At the HSE level, triclinic KAgCdSe2 in No. 2 shows a unit-cell edge length a of 5.937 Å, a lattice parameter b of 7.150 Å and a c-axis length of 7.383 Å.